DFT results

Within r²SCAN+rVV10, tetragonal barium scandium silver antimonide Ba2ScAg3Sb4 (P-4m2, #115) is found to have a mean Bader basin volume (Ba) of 28.4 Å³, a mean Bader basin volume (Sc) of 14.4 Å³, a mean Bader basin volume (Ag) of 23.3 Å³ and a mean Bader basin volume (Sb) of 34.0 Å³.